monoclinic HfO2 in P21/c, In on Hf's site next to Nb on Hf's site, charge -1, spin 1/2, about C1 symmetry, nucleus: O with 3 Hf at 2.15 to 2.26 Å and 1 Nb at 2.16 Å, 2.16 Å from the atom with the most spin / HSE06 / ¹⁷O A_iso: 1.44 MHz / anisotropic part b of the ¹⁷O hyperfine interaction (A∥ = a_iso + 2b): -4.04 MHz / C_Q(¹⁷O): -1.08 MHz / EFG asymmetry parameter η: 0.17 / local spin population from Voronoi analysis: 0.036 electrons / p-projected spin magnetization within the atom's PAW sphere: 0.009 electrons
α-Al2O3 in R-3c, Cl on O's site next to Cl on O's site, charge +1, spin 1/2, about C1 symmetry, nucleus: O with 4 Al at 1.87 to 1.97 Å, 2.61 Å from the atom with the most spin / r2SCAN on HSE06 geometries (remark: this charge is never the stable one; in a test radical the isotropic part was over 25% off the all-electron value) / ¹⁷O A_iso: -126 MHz / anisotropic part b of the ¹⁷O hyperfine interaction (A∥ = a_iso + 2b): -12.1 MHz
monoclinic ZrO2 in P21/c, Sr on Zr's site next to Ta on Zr's site, charge -2, spin 1/2, about C1 symmetry, nucleus: O with 1 Zr at 1.99 Å, 1 Ta at 2.00 Å and 1 Sr at 2.44 Å, 2.0 Å from the atom with the most spin / PBEsol on HSE06 geometries / ¹⁷O A_iso: 5.08 MHz / anisotropic part b of the ¹⁷O hyperfine interaction (A∥ = a_iso + 2b): -1.45 MHz / local spin population from Voronoi analysis: 0.030 electrons
HfZrO4 in Pc, Al on Hf's site next to Al on Zr's site, polar orthorhombic phase, Hf and Zr in alternate (001) planes, charge -1, spin 1/2, about C1 symmetry, nucleus: O with 2 Zr at 2.00 to 2.10 Å and 1 Hf at 2.03 Å, 2.83 Å from the atom with the most spin / HSE06 (remark: this charge is never the stable one) / ¹⁷O A_iso: -3.50 MHz / anisotropic part b of the ¹⁷O hyperfine interaction (A∥ = a_iso + 2b): -3.14 MHz / local spin population from Voronoi analysis: 0.016 electrons / s-projected spin magnetization within the atom's PAW sphere: 0.001 electrons / p-projected spin magnetization within the atom's PAW sphere: 0.014 electrons